DFT results

dehydrated a-SiO2 (strained, exposed Si sites, 1.4 free OH nm⁻²), surface Si atom (bonded to 4 O, and to O of the adsorbate; 1.5 Å below the adsorbate-free surface's top heavy atom) beside intact adsorbed BuOH, adsorbed at a surface density of 0.69 × 10¹⁴ per cm² by r2SCAN+rVV10 (remark: one small patch, and a learned potential made the glass; the surface is metastable, as it has a lower form) → smallest bonded Si–O distance 1.68 angstrom, distance from Si to its farthest bonded O neighbor 1.76 angstrom, interatomic distance of the Si-O bond (substrate to adsorbate) 1.82 angstrom